Calculated properties

PBEsol run on CoAgAl [P3m1], (11-20) surface, 4.2 Å film finished: net magnetic moment = 0.50 μB per atom
LDA run on Cd3HgSe2Te2 [P3m1] finished: calculated gap between filled and empty levels = 0.000 eV
LDA run on SnSeS [Imma], (110) surface, 10.8 Å film finished: electron affinity = 5.58 eV
PBE run on Bi1 Nb2 S4 Sb1 [P-3m1], Cl_{S} (site 2 of 2), substituted fraction x = 1/16 finished: lattice constant a = 3.379 Å, lattice constant c = 17.62 Å, mean distance from the doped site to its 3 nearest neighbours = 2.549 Å, change in volume per atom = 0.596 %
r2SCAN run on willemite-II Si3N4, neutral V_{N}, 28-atom supercell finished: net spin moment of the cell = 1 μB, largest spin moment on one atom = 0.105 μB
PET-OMAD-S (machine-learned potential) run on InGaSb2 [Pmn21] finished: formation energy = -0.08 eV per atom
PBEsol run on Au2 Cu1 Sn3 [P-3m1], Pb_{Sn} (site 1 of 3), substituted fraction x = 1/18 finished: substitution energy = 0.40 eV
WC run on WO3 [Pm-3m], N substituting for O, 16.7% N finished: calculated gap between filled and empty levels = 0.000 eV
r2SCAN run on V2MoRu [Fm-3m], (110) surface, 8.5 Å film finished: mean distance to the nearest neighbour = 2.534 Å, distance between the film's outermost nuclei = 6.369 Å, shortest distance between two atoms = 2.513 Å
PBE run on As, Te substituting for As in a sheet, 1 in 32 finished: lattice constant a = 3.724 Å, lattice constant b = 4.595 Å, height between the outermost atoms = 2.891 Å, mean distance from the doped site to its 3 nearest neighbours = 2.770 Å, change in area per atom = -0.769 %
r²SCAN+D3(BJ)-ATM run on GaAl4P5 [Imm2], neutral P-on-Al antisite (site 2 of 2), 30-atom cell, from the pure elements (remark: doubtful: it includes the strain energy of another functional's geometry) finished: formation energy = 3.47 eV
PBEsol run on Ge1 Ni1 Pt1 Si1(010) [P2_1/m], thickness t = 3.5 Å finished: density of states within about 0.2 eV of the Fermi level = 0.400 states/eV per atom
r2SCAN run on Co1 Fe2 Mn1(010) [Imm2], thickness t = 4.0 Å (remark: doubtful: it includes the strain energy of another functional's geometry) finished: surface energy = 2.20 J/m²
PBE+D3 run on Bi1 S1 Sb1 Se1 Te1 [Cm] finished: calculated band gap = 0.72 eV
MACE-MPA-0+D3(BJ) (machine-learned potential) run on InGa3S4, sheet (remark: doubtful: the cell and its end members may not have kept one structure) finished: energy of mixing from InS and GaS as such sheets = 17.84 meV/atom
LDA run on Ge1 Si4 [C2/m], neutral V_{Si} (site 2 of 4), Si-rich limit, 30-atom supercell (remark: doubtful: it includes the strain energy of another functional's geometry) finished: formation energy = 3.50 eV
PBE run on CuPt-ordered Ga2PAs(11-20), thickness t = 4.0 Å finished: electron affinity = 3.65 eV
WC run on Ge1 O6 Si2 [C2] finished: calculated band gap = 4.70 eV
PBEsol run on As1 Ga3 P2 [I-4m2], neutral V_{Ga} (next to 4 P), relative to the pure elements, supercell of 30 atoms finished: formation energy = 4.20 eV
MACE-MPA-0 (machine-learned potential) run on O4 Sn1 Zn2 [Pbam] finished: formation energy = -1.64 eV per atom
r2SCAN run on HfTa2C3 [C2/m], N substituting for C (site 1 of 2), 1 in 15 finished: substitution energy = -1.09 eV
PBEsol run on alpha-Ti [P63/mmc], (10-10) surface, 5.0 Å film finished: density of states within about 0.2 eV of the Fermi level = 1.998 states/eV per atom
r²SCAN+D3(BJ) run on Mo1 S1 Te1 [R3m], 2D form, 1L nanosheet finished: cleavage energy = 0.53 J/m²
PBE run on H3 La1 [Fm-3m] finished: volume = 10.8 Å³ per atom
HSE03 run on InGaAs2 [P3m1], (11-20) surface, 4.2 Å film finished: calculated band gap = 2.24 eV [expt.: bulk Ga0.5In0.5As (alloy, F-43m): band gap 0.81 eV]
PBEsol run on Ga1 N2 Sc1(11-20) [P3m1], thickness t = 8.4 Å finished: electron affinity = 2.54 eV
rev-vdW-DF2 run on Ga1 Ge2 Sb1 Te5 [P3m1], Pb_{Sb}, substituted fraction x = 1/4 finished: lattice constant a = 4.200 Å, lattice constant c = 16.79 Å, mean distance from the doped site to its 6 nearest neighbours = 3.176 Å, change in volume per atom = 0.397 %
PBE run on In4 Pb1 Sn3 [I-42m] finished: density of states within about 0.4 eV of the Fermi level = 0.546 states/eV per atom
PBE run on Pt1 Si1 Zr1 [F-43m] finished: calculated band gap = 1.41 eV
LDA run on WMoS4 [Pmma], sheet, 3 layers finished: ionization potential = 5.46 eV
HSEsol run on C5 Si4 Sn1 [I-4m2], neutral V_{C} (site 1 of 3), 50-atom supercell finished: calculated widest gap near the Fermi level = 1.255 eV, calculated gap between filled and empty levels = 0.406 eV, net spin moment of the cell = 2 μB, largest spin moment on one atom = 0.071 μB
PBEsol run on α-Sn [Fd-3m], (110) surface, 11.6 Å film, hydrogen-capped finished: surface energy relative to the bulk and H2 molecules = 0.482 J/m²